First-principles data

Hf on In's site next to a vacancy of Ga in InGaZnO4 (P2/m) (Ga and Zn ordered in rows, charge -1, spin 1/2, on the In site with 6 O at a mean 2.19 Å, about C1 symmetry, nucleus: Zn with 4 O at 1.95 to 2.00 Å, 1.96 Å from the atom with the most spin, the higher in isotropic coupling's size of 2 such) was studied in HSE06 (remark: the sign means little, as η is near 1), where its ⁶⁷Zn quadrupolar coupling constant CQ equals 10.1 MHz and its η equals 1.

the reaction Ru(cymene)(chd)* + O* → Ru(cyclo[CH2CHCHCHCHCH])(cymene)* + OH* on Ru(10-11) (chd: 1,3-cyclohexadiene, cymene: p-cymene) was studied in rev-vdW-DF2, where its C–H distance in the transition state, breaking bond equals 1.41 Å, its transition-state H–O distance for the bond being formed equals 1.22 Å, its magnitude of the imaginary frequency at the transition state in the rigid-slab approximation equals 1342 1/cm, its q_ads(TS), net Bader charge equals -0.92 e and its ZPE correction to the forward barrier equals -0.20 eV.

Within CCSD(T)//ωB97X-D3(BJ), the gas-phase oxidative addition RhCl(CO)2 + SiH2Cl2 → Rh(SiH2Cl)Cl2(CO)2 (remark: the same calculation in ωB97M-V missed its lab check on transition metals' reaction enthalpies) is found to have a molar reaction enthalpy ΔrH at T = 298 K of -37.6 kJ mol⁻¹.

Within r2SCAN+rVV10, BuOH adsorbed on Si0.5Ge0.5(100)-(2×1), with one H on each dimer atom (molecular adsorption, coverage 0.82 nm⁻²) (remark: not checked against measurements; one random arrangement of the alloy) is found to have a binding energy to the surface (negative if bound) of -0.43 eV.